First-principles data

Compound  Space group  Method  Imaginary dielectric function ε_2 (interband only) at 0.5 eV  Imaginary dielectric function ε_2 (interband only) at 0.75 eV  Imaginary dielectric function ε_2 (interband only) at 1 eV  Imaginary dielectric function ε_2 (interband only) at 1.25 eV  Imaginary dielectric function ε_2 (interband only) at 1.5 eV  Imaginary dielectric function ε_2 (interband only) at 2 eV
HfZrO  P21/c  DFT (r2SCAN)  42  30  25  19  17  15